Simulation summary

- substrate-free Hf0.5Zr0.5O2 film with a thickness of 6 cation layers, cut parallel to the (001) plane of the polar Pca21 crystal, polar axis c, Hf and Zr in alternate planes, with 2 × (O replaced by NH) on each face per 26 Å² cell, faces named by its polarization as cut: one-shot HSE06 on r2SCAN+rVV10 orbitals and geometries (remark: not checked against measurements; the film left that phase as it relaxed, and what it became depends on the search; rough, as the bare film leaves this phase) substitution energy relative to the clean slab, per O replaced by NH, with NH3 as reactant and H2O as by-product (negative if exothermic) 0.993 eV
- substrate-free HfO2 film with a thickness of 6 cation layers, cut parallel to the (101) plane of the polar Pca21 crystal, polarized along c, with F⁻ adsorbates on the positive surface and fluorine substituted for oxygen on the negative, each at a coverage of 1 per 36 Å²: PBEsol on r2SCAN+rVV10 geometries (remark: not checked against measurements; the bare film is only metastable) surface charge-pair formation energy E_f with respect to the clean film (per pair, HF in, H2O out, favorable if negative) -4.085 eV
- free-standing ZrO2 slab (parent phase: tetragonal P42/nmc, orientation: (112), cation layers: 8), Miller indices referred to a 3.6 × 3.6 × 5.2 Å cell, 1 NH3 adsorbed per 37 Å² surface cell on each side: PBEsol on r2SCAN+rVV10 geometries (remark: not checked against measurements; the bare film is only metastable; it may have no barrier to the lower form; only metastable) reaction energy per NH3 taken up by the bare film (negative if exothermic) -1.388 eV